Simulation summary

| Crystal | Space group | Case | lab value | Theory | Computed smallest direct gap [eV] |
|---|---|---|---|---|---|
| Cs4Pb3GeBr12 | Im-3m | - | - | DFT-PBEsol | 1.148 |
| GeSe (germanium selenide) | - | atomically thin sheet, uniaxial strain εxx = +0.8%, x ∥ shortest lattice vector | - | HSE06@PBE | 1.246 |
| zincblende zinc sulfide | F4̄3m, #216 | +0.5% strain applied along the [110] axis | unstrained ZnS (zincblende, F-43m): band gap 3.8 eV (direct) | DFT-PBE | 1.994 |
| MoS₄W | P6̄m2, #187 | (0001) biaxial strain, ε = +1% | unstrained Mo0.5W0.5S2 (alloy, P63/mmc): smallest direct gap 1.86 eV (300 K, A exciton transition energy, exciton binding not added) | TPSS | 1.428 |
| lonsdaleite (carbon) | P6₃/mmc, #194 | (101̄0) biaxial strain, ε = -3% | unstrained C (diamond, Fd-3m): smallest direct gap 7.3 eV (Γ25'v to Γ15c) | GW (G0W0 from LDA) | 6.121 |
| Rb2ClI | R-3m | - | - | HSE06@PBE | 4.952 |
| AsB₆N₅ | P6̄2m, #189 | - | - | HSE06@PBE | 1.511 |
| SnSi5 | I-4m2 | - | - | GW (G0W0 from PBE) | 0.799 |